DFT results

[DFT (r2SCAN)] Ca4Pd [I41/amd]: distance between the nearest calcium and palladium atoms = 2.85 Å
[r²SCAN+U+rVV10] Rb3LiMn2Br8 [P-3m1, No. 164]: Vzz(Li) = -0.011 ×10²¹ V/m², ηQ(Li) = 0.01, magnitude of e²qQ/h at the Li site = 0.011 MHz, highest NQR transition frequency for Li = 0.005 MHz, Vzz(Mn) = -3.32 ×10²¹ V/m², ηQ(Mn) = 0.00
[hybrid DFT (HSE06)] NaW2O2Br6 [Imm2, No. 44]: magnitude of the largest W magnetic moment within atomic spheres = 0.62 μB
[DFT (r2SCAN)] ScZrCo [Cmc21, No. 36]: worst-axis resistivity scaling figure of merit ρ0 × λ = 25.3 ×10⁻¹⁶ Ω m²
[r²SCAN+rVV10 shifted to the HSE06 gap] SrCa2Po3 [Immm, No. 71]: calculated absorption edge offset above Eg = 0.36 eV, direct absorption onset at α = 10 μm⁻¹ = 2.91 eV, 589 nm absorption coefficient due to k-conserving transitions = 0.00 per μm, limiting efficiency of a 0.5-micrometre-thick solar cell based on the direct absorption spectrum = 10.8 %
[DFT (r2SCAN)] Zr5TaZn4 [P4/mmm]: formation energy from the elements = -0.22 eV per atom
[r²SCAN+U] Rb2TlNpF8 [I-4m2, No. 119]: volume per atom = 19.0 Å^3/atom
[DFT (r2SCAN)] Ca4Au5Si3 [Cm, No. 8]: bandgap calculated with spin–orbit coupling (SOC) = 0.00 eV